Calculated properties

We ran optB86b-vdW on tetragonal HfGeO4 (hafnium germanate) (#88) and found that its calculated minimum direct band gap is 4.27 eV.
Experiment gives SrSe (Fm-3m) a smallest direct gap of 4.47 eV (NaCl type, single crystal, 2 K, direct gap at X point). We ran QSGW on rock-salt strontium selenide (geometry from r2SCAN plus rVV10 nonlocal correlation) and found that its calculated minimum direct band gap is 5.28 eV.
When perovskite KZnF3 (Pm-3m) is calculated with HSE06+D3, the calculated minimum direct band gap is 8.11 eV.
We ran HSEsol on alpha-anhydrous borax and found that its calculated minimum direct band gap is 6.47 eV.